Crystal & Symmetry & Method & Lowest zone-center optical phonon frequency (negative if imaginary) [cm-1] \\
\hline
intermetallic YLa$_2$Al$_2$ & Cmmm & GGA-PBEsol & 76.24 \\